r²SCAN predicts that La–Ge co-doped polar o-phase ZrO2 (Pca2_1) with La on 6.25% and Ge on 3.12% of cation sites, compensated by vacancies on 1.56% of O sites (stress-free, one quasi-random Zr29La2GeO63 cell, uniform polarization reversal with oxygen crossing the cation planes, through Pbcm) (remark: the same calculation in r2SCAN+rVV10 missed its lab check; real films switch at far lower fields) has a forward intrinsic coercive field (maximum-slope estimate from the switching path) of 17.7 MV/cm and an intrinsic switching field from the maximum slope of the energy path, backward of 16.1 MV/cm.
PBEsol predicts that polar Pca2₁ Hf0.5Zr0.5O2 containing Sc on 6.25% of cation sites together with compensating O-site vacancies on 1.56% of O sites ((111) film at +3% biaxial strain, one quasi-random Hf15Zr15Sc2O63 cell, uniform polarization reversal with oxygen crossing the cation planes, through Pbcm) (remark: the same calculation in r2SCAN+rVV10 missed its lab check; real films switch at far lower fields) has a forward intrinsic coercive field (maximum-slope estimate from the switching path) of 17.4 MV/cm and an intrinsic switching field from the maximum slope of the energy path, backward of 18.0 MV/cm.
PBEsol predicts that wurtzite AlN with In on 4.17% of the cation sites (stress-free, one quasi-random Al46In2N48 cell, uniform polarization reversal through the layered hexagonal structure) (remark: the same calculation in r2SCAN+rVV10 missed its lab check; real films switch at far lower fields) has a forward intrinsic coercive field (maximum-slope estimate from the switching path) of 29.1 MV/cm and an intrinsic switching field from the maximum slope of the energy path, backward of 29.1 MV/cm.
r²SCAN+rVV10 gives polar Pca2₁ HfO2 containing Sr on 3.12% of cation sites together with compensating O-site vacancies on 1.56% of O sites ((001) film at 0% biaxial strain, one quasi-random Hf31SrO63 cell, uniform polarization reversal with oxygen crossing the cation planes, through Pbcm) (remark: this method missed its lab check; real films switch at far lower fields) a forward intrinsic coercive field (maximum-slope estimate from the switching path) of 19.0 MV/cm and an intrinsic switching field from the maximum slope of the energy path, backward of 18.3 MV/cm.